Calculations on K2NiF4-type Ba2ZrO4 with HSE (remark: doubtful: two programs disagree under PBEsol) yield a smallest first-neighbour distance of barium of 2.622 Å.